First-principles data

We ran scalar-relativistic Hartree-Fock on the isolated neutral Ni–Ru diatomic system (lowest electronic state found, head-on collision, vs. center-of-mass energy) (remark: not checked against measurements) and found that its internuclear separation at closest approach for E = 3 eV is 1.944 angstrom, its internuclear separation at closest approach for E = 10 eV is 1.614 angstrom, its internuclear separation at closest approach for E = 30 eV is 1.309 angstrom, its internuclear separation at closest approach for E = 100 eV is 1.030 angstrom, its internuclear separation at closest approach for E = 300 eV is 0.809 angstrom and its internuclear separation at closest approach for E = 1000 eV is 0.604 angstrom.
We ran r2SCAN on InP (space group F-43m) doped with 3.1×10²⁰ cm⁻³ Be occupying 1.56% of the In sublattice (without spin-orbit coupling, r2SCAN+rVV10 cell size and shape kept as before doping, periodically spaced neutral dopants) (remark: not checked against measurements) and found that its penetration of the Fermi level into the valence band is 0.109 eV and its conduction band edge energy measured from the Fermi level is 1.190 eV.
When aqueous-phase Si–H bond breaking induced by F⁻ in the Si(SiH$_3$)$_2$(OH)–H cluster representing Si (3 additional explicit water molecules, 1 M etchant, associative mechanism) is calculated with r²SCAN-D4/SMD//B3LYP-D4 (remark: this method missed its lab check), the Gibbs free energy of activation ΔG‡ at 25 °C for the greatest climb from the reactants or any previously reached minimum is 63.1 kJ/mol and the log10 of the per-bond transition state theory rate in s⁻¹ at 25 °C in 1 M etchant is 1.7.
When an O atom (bonded to 2 In, 1 Ga and 1 Zn; 3.84 Å from the defect) at interstitial H (charge -1; as H on metal; nearest metals Zn at 1.6 Å, Zn at 1.8 Å, Ga at 2.8 Å, Ga at 3.0 Å and In at 3.1 Å) in amorphous InGaZnO4 (cooled at 3 K/ps) is calculated with r2SCAN (remark: such values missed their lab check; a learned potential made the glass; usually not the lowest form at this charge), the C_Q(¹⁷O) is -2.98 MHz and the EFG asymmetry parameter η is 0.79.
We ran optB88-vdW//rev-vdW-DF2 on the reaction CH3* + O* → CH2* + OH* on Ru(10-11) (remark: the same calculation in rev-vdW-DF2 missed its lab check) and found that its E$_a$ relative to separately adsorbed reactants is 1.40 eV.
When an ordered monolayer of the carboxylic acid C13H10O2 (R-COOH → RCOO* + ½ H2, R = biphenyl-4-yl) on (110) face of bare tungsten (molecular coverage 3.54 nm⁻², 1 per periodic cell) is calculated with optB88-vdW on rev-vdW-DF2 geometries (remark: not checked against measurements; a carboxylate has bent over, and binds through its carbon too), the energy of reaction per attached molecule starting from the unfunctionalised substrate and the gas (negative if downhill) is -3.01 eV.
We ran LAK + Boltzmann transport with a constant relaxation time on CaPdCd (#62) (DFT-r2SCAN optimised structure, b$_0$ < a$_0$ < c$_0$) (remark: the same calculation in r2SCAN missed its lab check on Hall coefficients for a constant mean free path; a component's sign depends on the scattering that is assumed) and found that its low-field Hall coefficient R$_0$ for H ∥ a at T = 295 K is -0.042 ×10⁻¹⁰ m³/C, its ordinary R$_H$ (B ∥ b, B → 0, 295 K) is -1.47 ×10⁻¹⁰ m³/C, its ordinary weak-field Hall coefficient at 295 K with the field along the c axis (negative for electron-like carriers) is -0.839 ×10⁻¹⁰ m³/C and its ordinary Hall coefficient R$_0$ in the weak-field limit at 295 K, averaged over directions (negative for electron-like carriers) is -0.784 ×10⁻¹⁰ m³/C.
We ran r2SCAN on a Ga atom (neighbours O at 1.82, 1.87 and 1.89 Å; nearest metal Ga at 2.83 Å; 1.71 Å from the defect) with the most spin in its sphere at an O vacancy (charge +1; the missing O was bonded to 3 Ga and 1 Zn; nearest metals Ga at 1.7 Å, Ga at 2.1 Å, Ga at 2.1 Å, Zn at 2.7 Å and Ga at 3.5 Å) in amorphous Ga-Zn oxide (Ga:Zn = 5:1) (remark: a learned potential made the glass; this form is never the stable one in HSE06) and found that its s-channel spin population in the atom's projector augmented-wave sphere is 0.082 electrons, its p-orbital spin population in the atom's PAW sphere is 0.101 electrons and its spin-up minus spin-down d occupation in the atom's PAW sphere is 0.013 electrons.
We ran HSE06 on a $\mathrm{Si_{C}}$-$\mathrm{H_{i}}$ pair in diamond (C) (ground-state structure at each charge state q) and found that its relaxation volume in charge state +1 with the Fermi level at the valence band maximum is 12.7 Å3, its defect relaxation volume in charge state +1 at E$_F$ = E$_{CBM}$ is 13.6 Å3, its (dE_f/dε_∥)_min over orientations, (001) biaxial strain, tension positive, q = +1, E$_F$ = E$_{VBM}$ is -658 meV/%, its largest (most positive) strain derivative of the formation energy among defect orientations, (001) biaxial tension, charge state +1, Fermi level at the valence band maximum is -655 meV/%, its strain derivative of the defect formation energy for uniaxial stress along [110] (tensile strain positive), charge state +1, E$_F$ at the VBM, minimum over defect orientations is -388 meV/% and its max ∂E$_{form}$/∂ε for [110] uniaxial stress, tension positive, maximum taken over orientations, charge state q = +1, ε$_F$ = VBM is -260 meV/%.
When a freestanding Hf$_{0.5}$Zr$_{0.5}$O$_2$ membrane with (001) faces and 6 cation layers, derived from the tetragonal P42/nmc polymorph (indexed with a = 3.6 Å, b = 3.6 Å, c = 5.2 Å, alternating Hf/Zr layers, coverage of 2 NH$_3$ per 26 Å² surface cell on each side) is calculated with HSE06 on r²SCAN+rVV10 geometries (remark: not checked against measurements; the lowest empty level may be a vacuum state; it may have no barrier to the lower form; sensitive to the arrangement of H; only metastable; the k-mesh can miss a band edge), the electron affinity χ (two-surface average) is 0.64 eV and the computed bandgap energy (counting any surface states) is 4.40 eV.
We ran HSE06 on r²SCAN+rVV10 geometries on nitrogen on the oxygen sublattice at the 180-degree (11$\bar{2}$0) domain wall in R3c-phase LiNbO$_3$ (Y-wall, charge state -1, defect site (0.875, 0.25, 0.625) in rhombohedral coordinates of the non-polar reference structure, 82 Å² wall area per defect) (remark: not checked against measurements; uncorrected for its images' field, which can attract the wall) and found that its E$_a$ for the wall step through the defect, easier direction is 0.175 eV, its migration barrier for the domain-wall step through the defect, harder direction is 0.178 eV, its highest overall energy barrier for domain-wall motion past the defect in the easier direction is 0.297 eV and its maximum cumulative energy rise as the domain wall passes the defect, harder direction is 0.298 eV.
We ran LC-ωPBE-D3(BJ)/SMD//B3LYP-D4 on the process H$_2$O + SiH$_3$(GeH$_3$) → H$_2$ + GeH$_2$(OH)(SiH$_3$) in the aqueous phase (1 M undissociated species in pure water, implicit solvent only) (remark: checked against only a few measurements) and found that its Gibbs free energy of reaction at 25 °C is 10.1 kJ/mol.